* amorphous InGaZnO4 of low density (5.24 g/cm³), O atom (bonded to 2 In and 1 Ga at 1.97 to 2.08 Å), defect-free, quenched sample 6: HSE06 on r²SCAN geometries (remark: such values missed their lab check; a learned potential made the glass) quadrupole coupling C_Q of ¹⁷O 5.10 MHz
* Mo_4 supported on α-cristobalite SiO2(101) with Si-CH3 groups at a coverage of 4.9 nm⁻², lowest-energy geometry found, no chemical reaction with the support: r²SCAN+rVV10 (remark: this method missed its lab check) energy per atom relative to the bulk metal 3.77 eV, binding energy per atom against free atoms (positive if bound) 2.22 eV
* surface-fluorinated monoclinic HfO2(001) bearing 7.6 bridging fluorine atoms per square nanometer, Cl atom (bonded to Hf; one of 2 alike) of intact adsorbed HfCl4, adsorbate coverage of 0.95 per nm²: r²SCAN+rVV10 (remark: one of several forms of this termination; the surface is metastable, as it has a lower form) bond length Cl-Hf 2.33 Å, height above the adsorbate-free surface's top heavy atom 3.1 Å
* decomposition of surface-bound POF3 to surface-bound PF3 and oxygen adatom on Ru(0001): harmonic transition-state theory on rev-vdW-DF2 (remark: this method missed its lab check on barriers) log10 of the forward rate constant in s⁻¹ (200 °C) 12.6, log10 of the forward rate constant in s⁻¹ (300 °C) 12.7, log10 of the forward rate constant in s⁻¹ (400 °C) 12.7, log10 of the backward rate constant in s⁻¹ (300 °C, per site at unit coverages) 2.4, log10 of the reaction probability per collision from the gas (300 °C) 0.0
* Mo(110) (clean surface), surface Mo atom (bonded to H and 10 Mo; level with the adsorbate-free surface's top heavy atom; one of 2 alike) beside reacted HexSH (split into C6H13S (on Mo) and H (on Mo)), adsorbate coverage of 0.89 per nm²: r²SCAN on r²SCAN+rVV10 geometries (remark: other products may be lower) Bader charge of Mo (ground state) 0.08 e, Bader charge of Mo (with the core hole, counting its charge) -0.36 e
* diamond cubic silicon, S_Si, defect charge +1, spin moment 1 μ_B, phonon-electron scattering not included: r²SCAN + T-matrix and Boltzmann transport (remark: this method missed its lab check on dopants that give free carriers; leaves out scattering by the defect's spin or reorientation) lattice thermal conductivity at 300 K (1e17 defects/cm³) 164 W/(m K), lattice thermal conductivity at 300 K (1e18 defects/cm³) 156 W/(m K), lattice thermal conductivity at 300 K (1e19 defects/cm³) 122 W/(m K), lattice thermal conductivity at 300 K (1e20 defects/cm³) 60.7 W/(m K)
* surface-hydroxylated α-Al2O3(0001) with bridge-bonded OH at an areal density of 15.3 nm⁻², band of the O-H stretch of hydrogen-bonded OH bonded to two Al (one mode per cell) at the reacting site before the step O-H* + SiMe3Cl → O-SiMe3* + HCl, 1.4 nm² supercell: HSE06-D3(BJ) (remark: such values missed their lab check in r2SCAN+rVV10) harmonic wavenumber 3661 cm-1
* amorphous In2O3, O vacancy holding one H (charge +1): r2SCAN (remark: not checked against measurements; a learned potential made the glass; without the cell's charged background, about 0.2 eV higher per unit of positive charge; with the core hole its sign may differ; some sites include a lasting rearrangement of the glass) initial-state O 1s binding-energy shift (averaged over the O within 4 Å of the defect, relative to the same atoms without it, mean over 12 sites) 0.08 eV, initial-state O 1s binding-energy shift (averaged over the O within 4 Å of the defect, relative to the same atoms without it, lowest of 12 sites) -0.09 eV, initial-state O 1s binding-energy shift (averaged over the O within 4 Å of the defect, relative to the same atoms without it, highest of 12 sites) 0.19 eV